Simulation summary

Formula	Space group	Case	Method	Remark	Zero-phonon line (ZPL) for electron capture at q = +1 [eV]	Lattice reorganization energy λ (e⁻ capture, initial q = +1) [eV]	Average vibrational quantum for electron capture by a centre of charge +1 [meV]	Huang–Rhys factor (lower bound) for electron capture in the +1 charge state	Classical barrier for nonradiative electron capture in the +1 charge state [eV]	Luminescence peak if a centre of charge +1 captures an electron radiatively [eV]
ordered Hg$_{0.25}$Zn$_{0.75}$Te	Pmn2$_1$	vanadium incorporated on the zinc sublattice, crystallographic site 2a located at 0, 0.83, 0.5	r²SCAN+rVV10 with HSE06 band edges	further charges may be stable	0.90	0.22	14	15.4	0.52	0.68